amorphous mixed oxide of indium, gallium and zinc in the atomic proportions 5:1:6, Zn atom (bonded to 4 O; 3.08 Å from the defect) at interstitial H (charge +1; as a hydroxyl; nearest metals In at 2.6 Å, Zn at 2.7 Å, In at 2.8 Å, In at 2.8 Å and Ga at 2.9 Å); r2SCAN (remark: such values missed their lab check; a learned potential made the glass); C_Q(⁶⁷Zn): 9.1 MHz; EFG tensor asymmetry: 0.43